Simulation summary

Calculations on Ni13O20 in P-1 with r2SCAN+U yield a calculated electronic band gap of 0.27 eV. With HSE06, we obtain for W3MoSe8 in P-6m2 a calculated electronic band gap of 1.44 eV. With HSE06, we obtain for CuHg2AlTe4 in P2221 a calculated electronic band gap of 0.83 eV. With G0W0 with spin-orbit coupling, we obtain for BiScO4 in P2/c a calculated electronic band gap of 2.98 eV. Calculations on Mg3Sn6As8 in P4332 with r2SCAN+rVV10 yield a calculated electronic band gap of 1.06 eV. With HSE06+D3, we obtain for IOF5 in I4 a calculated electronic band gap of 4.68 eV. Calculations on RuOs2GaAlSi3 in P-1 with HSE06 yield a calculated electronic band gap of 0.85 eV. Calculations on Li2PdH4 in I4/mmm with r2SCAN yield a calculated electronic band gap of 1.67 eV. With HSE06, we obtain for BeZnGe2As4 in I-42m a calculated electronic band gap of 0.46 eV. With HSE06, we obtain for NaSrLaZn3O6 in P1 a calculated electronic band gap of 3.99 eV. Calculations on NaCa3B8C12 in Pmm2 with r2SCAN yield a calculated electronic band gap of 0.00 eV. With r2SCAN, we obtain for Na8Be6Si41 in Pmm2 a calculated electronic band gap of 0.00 eV.